DFT results

1. cubic IrV6Si in F4132, cubic: r²SCAN crystal density 8.34 g/cm3, energy above the convex hull of competing phases 1 meV per atom, E_coh per atom 5.51 eV per atom, electronic density of states at the Fermi level N(EF) 0.76 per eV per atom
2. Y2O2Te in C2/c: r²SCAN crystal density 5.77 g/cm3, E_coh per atom 6.50 eV per atom
3. trigonal ordered Mg0.5Zn0.5S in P3m1, trigonal: r²SCAN crystal density 3.02 g/cm3, energy above the convex hull of competing phases 32 meV per atom, E_coh per atom 3.57 eV per atom
4. tetragonal ordered YAg3OBr3.5Cl0.5 in P4mm, tetragonal: r²SCAN crystal density 5.88 g/cm3, energy above the convex hull of competing phases 32 meV per atom, E_coh per atom 3.70 eV per atom
5. CuBe2CoO4 in R-3m: r²SCAN+U crystal density 5.11 g/cm3, energy above the convex hull of competing phases 16 meV per atom
6. orthorhombic IrPTe in Pca21, orthorhombic: r²SCAN crystal density 10.40 g/cm3, energy above the convex hull of competing phases 5 meV per atom, E_coh per atom 4.84 eV per atom
7. Pa3Rh3Sb4 in Imm2: r²SCAN crystal density 10.50 g/cm3, energy above the convex hull of competing phases 382 meV per atom, E_coh per atom 5.12 eV per atom, electronic density of states at the Fermi level N(EF) 0.89 per eV per atom
8. tetragonal Lu5CN4 in P4/nmm, tetragonal: r²SCAN crystal density 11.59 g/cm3, energy above the convex hull of competing phases 66 meV per atom, E_coh per atom 6.53 eV per atom, electronic density of states at the Fermi level N(EF) 0.27 per eV per atom
9. antifluorite Be2C: r²SCAN+rVV10 crystal density 2.48 g/cm3, energy above the convex hull of competing phases -297 meV per atom, E_coh per atom 5.46 eV per atom [experiment: density 2.43 g/cm³ (antifluorite), cohesive energy 5.12 eV per atom (cubic, atomization energy from thermochemical data at 298 K)]
10. Ba6SrYb2Al6O18 in R-3m: r²SCAN crystal density 5.39 g/cm3, E_coh per atom 5.93 eV per atom
11. rhombohedral Ta7AlCu6O22 in R-3, rhombohedral: r²SCAN+U crystal density 8.20 g/cm3, energy above the convex hull of competing phases 22 meV per atom
12. TlBi3Te2I6 in R-3m: r²SCAN+rVV10 crystal density 5.98 g/cm3, energy above the convex hull of competing phases 80 meV per atom, E_coh per atom 2.40 eV per atom
13. BaGe2TeSe4 in I4122: r²SCAN+rVV10 crystal density 4.89 g/cm3, energy above the convex hull of competing phases 42 meV per atom, E_coh per atom 3.74 eV per atom
14. tetragonal Au2Y in I4/mmm, tetragonal: r²SCAN crystal density 12.81 g/cm3, energy above the convex hull of competing phases -68 meV per atom, E_coh per atom 4.57 eV per atom, electronic density of states at the Fermi level N(EF) 0.35 per eV per atom
15. tetragonal CuZrSiAs in P4/nmm, tetragonal: r²SCAN crystal density 6.63 g/cm3, energy above the convex hull of competing phases 13 meV per atom, E_coh per atom 4.95 eV per atom, electronic density of states at the Fermi level N(EF) 0.15 per eV per atom
16. antifluorite Rh2As: r²SCAN crystal density 10.11 g/cm3, energy above the convex hull of competing phases -120 meV per atom, E_coh per atom 5.10 eV per atom, electronic density of states at the Fermi level N(EF) 0.34 per eV per atom
17. CsKIn2Sb8 in Pmn21: r²SCAN+rVV10 crystal density 5.23 g/cm3, energy above the convex hull of competing phases 4 meV per atom, E_coh per atom 2.75 eV per atom
18. MgHfN2 in R-3m: r²SCAN+rVV10 crystal density 8.62 g/cm3, energy above the convex hull of competing phases 14 meV per atom, E_coh per atom 6.28 eV per atom
19. HfTaAs2 in P-6m2: r²SCAN+rVV10 crystal density 11.48 g/cm3, energy above the convex hull of competing phases 90 meV per atom, E_coh per atom 6.12 eV per atom, electronic density of states at the Fermi level N(EF) 0.53 per eV per atom
20. trigonal PtBa3 in P-3m1, trigonal: r²SCAN+rVV10 crystal density 5.11 g/cm3, energy above the convex hull of competing phases 44 meV per atom, E_coh per atom 3.69 eV per atom, electronic density of states at the Fermi level N(EF) 0.51 per eV per atom
21. orthorhombic W2Na3O7 in Cmc21, orthorhombic: PBEsol crystal density 6.26 g/cm3, energy above the convex hull of competing phases 29 meV per atom, electronic density of states at the Fermi level N(EF) 0.30 per eV per atom
22. Ag2CuVO4 in P1: r²SCAN+rVV10 crystal density 6.26 g/cm3, energy above the convex hull of competing phases 61 meV per atom, E_coh per atom 4.67 eV per atom
23. cubic Zn2Ru3NiTa2 in Pn-3m, cubic: r²SCAN crystal density 12.54 g/cm3, energy above the convex hull of competing phases 38 meV per atom, E_coh per atom 5.65 eV per atom, electronic density of states at the Fermi level N(EF) 0.42 per eV per atom
24. cubic RhNdTe in F-43m, cubic: r²SCAN+rVV10 crystal density 8.61 g/cm3, energy above the convex hull of competing phases -24 meV per atom